| Compound | Symmetry | Case | Functional | Remark | E_step per period along the step [meV] | Step formation energy β per unit length [meV/Å] |
|---|---|---|---|---|---|---|
| iridium (Ir) | Fm-3m, #225 | surface step with line direction [1-12] on the (110) plane, unreconstructed, one layer high, from the vicinal (13 11 -1) surface with terraces 13.3 Å wide | LDA on rescaled PBEsol geometries | the same calculation in r2SCAN+rVV10 missed its lab check; not converged with the slab's thickness or the k-mesh | 249 | 53.2 |
| platinum (Pt) | Fm-3m, #225 | surface step with line direction [010] on the (100) plane, unreconstructed, one layer high, from the vicinal (501) surface with terraces 9.8 Å wide | r²SCAN+rVV10 on rescaled PBEsol geometries | this method missed its lab check | 217 | 55.2 |